Computed values

We ran r2SCAN meta-GGA on a neutral vacancy on the Zn sublattice in Na2 O3 Zn2 (P2₁/c) (28-atom cell) and found that its mean outward displacement of first-shell atoms from the defect site is 0.282 Å and its maximum host-atom displacement Δr_max is 0.594 Å.

When Zr substituting for Y in LaYO3 (P3m1) (25% Zr) is calculated with HSE06@PBE, the calculated maximum gap around the Fermi energy is 4.029 eV, the calculated energy separation between the highest filled and lowest empty states is 0.809 eV, the net spin magnetisation per cell is 1 μ_B and the maximum spin magnetic moment on a single atom is 0.179 μ_B.

When As1 I1 Mg2(112̄0) (R3m) (11.2 Å film) is calculated with PET-OMat-S (machine-learned potential), the surface energy γ is 0.26 J m⁻².

We ran DFT-LDA on Al2 Ga1 In1 N4(100) (I4̄) (9.0 Å film) and found that its VBM depth below vacuum is 5.00 eV.